When Zn at the Σ17(410)[001] STGB in fcc Cu (one segregated atom for every 0.79 nm² of boundary) is calculated with r²SCAN (remark: this method missed its lab check), the segregation energy at the most stable site, relative to a substitutional site in bulk Cu (negative = favorable segregation) is -0.19 eV.